crystal & case & theory & remark & result \\
\hline
hydroxylated monoclinic HfO2(001), with 7.6 bridging OH per nm² & surface O atom (bonded to 2 Hf, and to Hf of the adsorbate; 0.7 Å below the adsorbate-free surface's top heavy atom; one of 2 alike) beside the adsorbed product of the step O-Hf(NMe2)3* + H2O → O-Hf(NMe2)2(OH)* + HNMe2 (earlier: Hf(NMe2)4 binds at O-H and loses NMe2 as HNMe2), coverage 0.95 per nm² & PBEsol ΔSCF on r2SCAN+rVV10 geometries & its lab check passed, but had no case like this; the product may have lower forms & binding energy E$_b$ of the oxygen 1s level with respect to the vacuum level of the surface without adsorbates (calibrated to one measured line) 534.95 eV; O 1s binding energy shift relative to the substrate peak -0.45 eV \\
α-cristobalite SiO2(101) with 4.9 single silanols per nm² & surface O atom (bonded to Si, and to Sb of the adsorbate; 0.3 Å below the adsorbate-free surface's top heavy atom) beside the adsorbed product of the step O-Sb(OEt)2* + H2S → O-Sb(OEt)(SH)* + EtOH (earlier: Sb(OEt)3 binds at O-H and loses OEt as EtOH), coverage 0.61 per nm² & r2SCAN ΔSCF on r2SCAN+rVV10 geometries & its lab check passed, but had no case like this; the product may have lower forms; less sure, as electrons probably drifted into a level that the hole pulls down & binding energy E$_b$ of the oxygen 1s level with respect to the vacuum level of the surface without adsorbates (calibrated to one measured line) 537.09 eV; O 1s binding energy shift relative to the substrate peak -0.89 eV; screening component of the substrate-referenced oxygen 1s binding-energy shift -0.69 eV \\
hydroxylated α-Al$_2$O$_3$(0001) surface with 15.3 bridging OH groups per nm² & surface O atom (bonded to H and 2 Al, and to Zr of the adsorbate; donating 2 H bonds to O; level with the adsorbate-free surface's top heavy atom; one of 3 alike) beside intact adsorbed Zr(OMe)4, coverage 0.73 per nm² & HSE06 ΔSCF on r2SCAN+rVV10 geometries & its lab check passed, but had no case like this & binding energy E$_b$ of the oxygen 1s level with respect to the vacuum level of the surface without adsorbates (calibrated to one measured line) 535.72 eV; O 1s binding energy shift relative to the substrate peak 1.56 eV \\